Computed values

compound & space group & functional & distance between the nearest rhodium and zinc atoms [Å] & distance between the nearest rhodium and iridium atoms [Å] \\
\hline
Rh2IrZn & P4/mmm & r2SCAN & 2.66 & 2.67 \\